Crystal, Space group, Functional, Remark, Result
hexagonal molybdenum ditelluride (0001) with a rhombohedral GST124 (0001) overlayer, -, r2SCAN+rVV10, -, work per unit area to separate the interface into two free surfaces 0.286 J m⁻²; shortest interatomic distance across the interface 3.80 Å; dipole potential step across the interface -0.0150 eV
tetragonal zinc aluminum telluride (100) with a hexagonal zirconium (0001) overlayer, -, r2SCAN+rVV10, this method failed a lab check: work of separation, work per unit area to separate the interface into two free surfaces 1.70 J m⁻²
cubic rubidium hexachlorotellurate (100) with an orthorhombic Ba2ZnBi2 (010) overlayer, -, r2SCAN+rVV10, -, work per unit area to separate the interface into two free surfaces 0.314 J m⁻²; shortest interatomic distance across the interface 3.31 Å; dipole potential step across the interface 0.201 eV
"orthorhombic zirconia (110) with a cubic MgPd (110) overlayer, fit 2", -, r2SCAN+rVV10, -, shortest interatomic distance across the interface 2.01 Å; dipole potential step across the interface 1.29 eV
a-Si0.7Hf0.3O2/4H-SiC heterojunction, -, r²SCAN, a learned potential made the glass, ρ (insulator) 3.71 g/cc; electronic contribution to the insulator's dielectric constant 2.46
orthorhombic zirconium monosilicide (010) with a cubic sodium (100) overlayer, -, r2SCAN+rVV10, -, work per unit area to separate the interface into two free surfaces 0.915 J m⁻²; shortest interatomic distance across the interface 2.90 Å; ΔΦ (Na relative to ZrSi) -1.88 eV
Pnma GdAlO3(001) on I4/mmm SrO2(001), -, r2SCAN+rVV10 with HSE06 band edges, 4f levels left out, VBM of GdAlO3 relative to SrO2 -0.339 eV; CBM of GdAlO3 relative to SrO2 1.79 eV
niobium (100) contact to single-layer molybdenum ditelluride, -, r2SCAN+rVV10 with HSE06 band edges, "the sheet didn't stay whole; this method failed a lab check: a barrier's change between two contacts, against spectra", n-type Schottky barrier height 0.644 eV; p-type Schottky barrier height 0.732 eV
monolayer tin monoxide stacked on monolayer MoSTe, -, r2SCAN+rVV10, -, binding energy per unit area 13.1 meV/Å^2; interlayer distance 4.07 Å; interlayer dipole step 0.0226 eV
Fe3Ge, Fm-3m, r²SCAN, -, mass density 8.38 g/cc; energy relative to the most stable decomposition products 65 meV atom⁻¹; cohesive energy (E_coh) 4.48 eV atom⁻¹; total density of states (TDOS) at E_F 0.71 per eV per atom
Ti3Au/a-SiO2, -, r2SCAN with HSE06 band edges, a learned potential made the glass; doubtful, p-type Schottky barrier height 5.29 eV
monoclinic tantalum diantimonide (10-1)/rhombohedral scandium borate (10-14) interface, -, r2SCAN+rVV10 with HSE06 band edges, this method failed a lab check: a barrier's change between two metals on one substrate, n-type Schottky barrier height 3.26 eV; p-type Schottky barrier height 3.05 eV
monolayer CdPSe3 stacked on monolayer bismuth telluride, -, HSE06 with r2SCAN's spin-orbit shift, -, calculated bandgap of CdPSe3 2.37 eV
tetragonal zinc germanium arsenide (110) on a cubic potassium bromide (110) substrate, -, r2SCAN+rVV10 with HSE06 band edges, -, VBM of ZnGeAs2 relative to KBr 2.74 eV; CBM of ZnGeAs2 relative to KBr -1.75 eV
hexagonal LaVGe3, "P63/mmc, No. 194", r²SCAN, -, mass density 6.86 g/cc; energy relative to the most stable decomposition products -49 meV atom⁻¹; cohesive energy (E_coh) 4.68 eV atom⁻¹; total density of states (TDOS) at E_F 0.12 per eV per atom
orthorhombic strontium pyrotantalate (010) with a tetragonal BaCu2O2 (001) overlayer, -, r2SCAN+rVV10, -, work per unit area to separate the interface into two free surfaces 0.979 J m⁻²; shortest interatomic distance across the interface 1.91 Å; dipole potential step across the interface -0.168 eV
orthorhombic GeAsSe (001) with a cubic cadmium telluride (110) overlayer, -, r2SCAN+rVV10, -, work per unit area to separate the interface into two free surfaces 0.166 J m⁻²; shortest interatomic distance across the interface 3.55 Å; dipole potential step across the interface -0.0343 eV
hexagonal cadmium sulfide (11-20) on a tetragonal Ba2HfS4 (001) substrate, -, r2SCAN+rVV10 with HSE06 band edges, -, VBM of CdS relative to Ba2HfS4 0.304 eV; CBM of CdS relative to Ba2HfS4 0.873 eV
Fm-3m NiSi2(110) on I4/mmm TiAl3(112), -, r2SCAN+rVV10, -, work per unit area to separate the interface into two free surfaces 2.72 J m⁻²; shortest interatomic distance across the interface 2.46 Å; ΔΦ (NiSi2 relative to TiAl3) 0.481 eV
amorphous SiO2/HfO2 with an oxide layer of 50% Ag and 50% C, -, r²SCAN, a learned potential made the glass, threshold-voltage change (ΔV_TH) -0.878 V; Δt (thickness added to the stack) 2.86 Å; excess energy per cation over the crystalline oxide -0.109 eV
"Fm-3m Na2Te(110) on P4mm BaTiO3(210), fit 2", -, r2SCAN+rVV10, -, work per unit area to separate the interface into two free surfaces 0.806 J m⁻²; shortest interatomic distance across the interface 2.18 Å; dipole potential step across the interface 0.582 eV
In0.0625Al0.6875Ga0.25N/aluminum nitride on a (0001) AlN substrate, -, HSE06 with spin–orbit coupling, this method failed a lab check: barrier for holes, VBM of In0.0625Al0.6875Ga0.25N relative to AlN 0.477 eV
silicon carbide (110) [F-43m] with a tetragonal barium orthostannate (001) overlayer, -, r2SCAN+rVV10, -, work per unit area to separate the interface into two free surfaces 1.15 J m⁻²; shortest interatomic distance across the interface 1.64 Å; dipole potential step across the interface -4.02 eV
tetragonal CoPt (101)/monoclinic lanthanum disilicate (001) interface, -, r2SCAN+rVV10 with HSE06 band edges, this method failed a lab check: a barrier's change between two metals on one substrate, n-type Schottky barrier height 3.11 eV; p-type Schottky barrier height 3.84 eV